First-principles data

We ran HSE06 (relaxed in HSE06) on amorphous InGaZnO₄ (quenching rate = 3 K/ps) with one O atom replaced by N (where the host O had one 1.97 Å bond to Zn and three bonds to In of 2.10, 2.27 and 2.45 Å) (remark: a learned potential made the glass; not checked against measurements, and a related check on crystals missed; one site in one model) and found that its transition level below conduction band (+1/0) is 0.90 eV, its transition level below conduction band (0/-1) is 0.77 eV, its transition level above valence band (+1/-1) is 1.76 eV, its transition level above valence band (+1/0) is 1.70 eV and its transition level above valence band (0/-1) is 1.83 eV.